Calculated properties

We ran AM05 on Rb2AgBr3Cl [Amm2] and found that its electronic DOS in a window of about ±0.4 eV centered on the Fermi energy is 0.341 states/eV per atom. When a neutral native tellurium interstitial (Te_i) in Hf4Se5Te3 [Pm] (24 atoms per supercell) is calculated with rVV10, the electronic DOS in a window of about ±0.4 eV centered on the Fermi energy is 0.163 states/eV per atom. When Sr2MgIr4Sb3 [P-4m2] is calculated with HSE06, the electronic DOS in a window of about ±0.4 eV centered on the Fermi energy is 0.399 states/eV per atom. When Pt3In4 [R-3m] is calculated with r2SCAN+SOC, the electronic DOS in a window of about ±0.4 eV centered on the Fermi energy is 0.398 states/eV per atom. We ran r2SCAN on HfTa3C4 [I4/mmm] and found that its electronic DOS in a window of about ±0.4 eV centered on the Fermi energy is 0.276 states/eV per atom. When lanthanum-site yttrium (Y_La) in La3CSb [Pm-3m] (1/24 substitution) is calculated with HSE06, the electronic DOS in a window of about ±0.4 eV centered on the Fermi energy is 0.568 states/eV per atom. When a neutral germanium vacancy (V_Ge) in LaZrGe [P4/nmm] (24 atoms per supercell) is calculated with r2SCAN, the electronic DOS in a window of about ±0.4 eV centered on the Fermi energy is 1.127 states/eV per atom. We ran TM on a neutral Pd interstitial in BaPdSbO6 [P312] (27-atom cell) and found that its electronic DOS in a window of about ±0.4 eV centered on the Fermi energy is 0.105 states/eV per atom. We ran PBEsol on a neutral Yb vacancy in YbPb [P4/mmm] (32-atom cell) (remark: doubtful) and found that its electronic DOS in a window of about ±0.4 eV centered on the Fermi energy is 4.620 states/eV per atom. When HfAu4Hg [C2/m] is calculated with HISS, the electronic DOS in a window of about ±0.4 eV centered on the Fermi energy is 0.263 states/eV per atom. We ran WC on aluminum-site tin (Sn_Al) in full-Heusler TiMn2Al (1/8 substitution) and found that its electronic DOS in a window of about ±0.4 eV centered on the Fermi energy is 0.725 states/eV per atom, its spin polarization near EF is -77.33 %, its total spin moment per cell is 22.65 Bohr magnetons and its largest on-site spin moment is 1.694 Bohr magnetons. We ran HSEsol on neutral zirconium on the titanium site (Zr_Ti) (site 5 of 5) in Zr2Ti6Si7Ge [Cm] (32 atoms per supercell) and found that its electronic DOS in a window of about ±0.4 eV centered on the Fermi energy is 0.260 states/eV per atom. When Ag substituting for Pt (next to 8 Ni and 4 Pt) in Fe3Pt2Pd2Ni3 [P4mm] (25% Ag) is calculated with PBEsol, the electronic DOS in a window of about ±0.4 eV centered on the Fermi energy is 1.042 states/eV per atom, the spin polarization near EF is -50.70 %, the total spin moment per cell is 23.29 Bohr magnetons and the largest on-site spin moment is 2.989 Bohr magnetons. We ran PBEsol+SOC on vanadium-site lutetium (Lu_V) in CsCl-type VRu (12.5% Lu doping) and found that its electronic DOS in a window of about ±0.4 eV centered on the Fermi energy is 1.278 states/eV per atom and its magnitude of the largest atomic orbital magnetic moment is 0.008 Bohr magnetons. When copper-site silver (Ag_Cu) in Hf4RhCu [P4/mmm] (1/4 substitution) is calculated with SG4, the electronic DOS in a window of about ±0.4 eV centered on the Fermi energy is 0.692 states/eV per atom. We ran SOGGA on Zr6Co6LiNi2 [Immm] and found that its electronic DOS in a window of about ±0.4 eV centered on the Fermi energy is 1.026 states/eV per atom. We ran r2SCAN on magnesium-site tin (Sn_Mg) in MgAg4Al2 [R-3m] (1/4 substitution) and found that its electronic DOS in a window of about ±0.4 eV centered on the Fermi energy is 0.305 states/eV per atom. We ran PBEsol on Zr substituting for Nb in NbVMo6 [P4/mmm] (1 in 4) and found that its electronic DOS in a window of about ±0.4 eV centered on the Fermi energy is 0.576 states/eV per atom. We ran HISS+SOC on La4Si2Sb [I-42d] and found that its electronic DOS in a window of about ±0.4 eV centered on the Fermi energy is 0.598 states/eV per atom. We ran HSE06 on gallium-site indium (In_Ga) in Y5Ru2Ga [Fmmm] (1/4 substitution) and found that its electronic DOS in a window of about ±0.4 eV centered on the Fermi energy is 0.593 states/eV per atom. When BaMg2Ag4 [I4/mmm] is calculated with HSE06, the electronic DOS in a window of about ±0.4 eV centered on the Fermi energy is 0.343 states/eV per atom. When neutral lanthanum on the aluminum site (La_Al) in LaGa3Al [I4mm] (25 atoms per supercell) is calculated with HSE06, the electronic DOS in a window of about ±0.4 eV centered on the Fermi energy is 0.348 states/eV per atom. We ran r2SCAN on Nb3GaC [Cmcm] and found that its electronic DOS in a window of about ±0.4 eV centered on the Fermi energy is 0.415 states/eV per atom. We ran PBEsol on Al substituting for Ga (5-fold site) in LaAu4Ga3 [P4/mmm] (1 in 12) and found that its electronic DOS in a window of about ±0.4 eV centered on the Fermi energy is 0.437 states/eV per atom.